La3Ni2Ge2(010) surface (Immm), film 8.6 angstroms in thickness by r²SCAN → work function 2.67 eV
Mg8Au3Sn2 (Cmmm) by HSE → calculated band gap 0.00 eV
La7YCo3 (P3), neutral Y on the La site (YLa) (site 3 of 3), 33 atoms/cell by HSE → density of states within about 0.4 eV of the Fermi level 0.896 states/eV per atom
VPt8 (I4/mmm) by HSE → density of states within about 0.4 eV of the Fermi level 0.751 states/eV per atom
Mg2HgSe3(010) surface (Cc), film 6.4 angstroms in thickness by rev-vdW-DF2 → calculated band gap 1.84 eV
Ca2Pd3Si (R-3m), Ge substituting for Si, 1 in 4 by HSE → substitution energy 0.01 eV
Ta2V3Ni (R-3m), Nb substituting for Ta, 1 in 8 by PET-OMat-S (machine-learned potential) → substitution energy 0.17 eV
Sn2Si4CGe5 (R3), neutral Si vacancy defect (VSi) (next to 4 Ge), 24 atoms/cell by r²SCAN → density of states within about 0.4 eV of the Fermi level 0.236 states/eV per atom